DFT results

Calculations on TaO(PO4) (P4/n) with r2SCAN shifted to the HSE06 gap yield a zero-frequency electronic refractive index of 1.88, an electronic dielectric constant of 3.54, a refractive index at a wavelength of 589 nm of 1.91, a long-wavelength refractive-index anisotropy of 0.108, a birefringence (λ = 589 nm) of 0.117 and an Abbe number V_d of 39.

Calculations on Cu₂CoSn₃S₈ (No. 166) with r2SCAN yield a density of states at the Fermi level of 0.24 per eV per atom.